Simulation summary

Nb$_{2}$V$_{2}$C$_{3}$ (C2/m) by optB88-vdW → density of states within about 0.4 eV of the Fermi level 0.514 states/eV per atom
Ca$_{4}$PdAg (P4/mmm), neutral Ag-on-Pd antisite (Ag$_{Pd}$), 24-atom supercell by PBEsol → density of states within about 0.4 eV of the Fermi level 0.647 states/eV per atom
Ca$_{4}$Cu (P$\bar{1}$), neutral Ca vacancy (V$_{Ca}$) (7-fold site), 30-atom supercell by vdW-DF3-opt2 → density of states within about 0.4 eV of the Fermi level 0.996 states/eV per atom
Sr2Cu3Al6 (P31m), neutral Al-on-Cu antisite, 33-atom cell by HSE06 → density of states within about 0.4 eV of the Fermi level 0.349 states/eV per atom
Co5Si3 (P63/mcm), Cu substituting for Co (8-fold site), 1 in 20 by r2SCAN (remark: doubtful: the cells may be in different spin or electronic states, so their differences needn't come from the stated change) → density of states within about 0.4 eV of the Fermi level 0.486 states/eV per atom, spin polarisation near the Fermi level -40.12 %, net spin moment of the cell 17.66 μB, largest spin moment on one atom 1.280 μB
Hf3ZrN4 (P-6m2), neutral Hf vacancy (site 2 of 2), 32-atom cell by r2SCAN → density of states within about 0.4 eV of the Fermi level 0.243 states/eV per atom
Au$_{2}$Ag$_{4}$InSn$_{3}$ (Amm2) by vdW-DF3-opt2 → density of states within about 0.4 eV of the Fermi level 0.364 states/eV per atom
CoNiSi$_{4}$ (Pmmn), neutral H at an interstitial site (H$_{i}$), 24-atom supercell by AM05 → density of states within about 0.4 eV of the Fermi level 0.157 states/eV per atom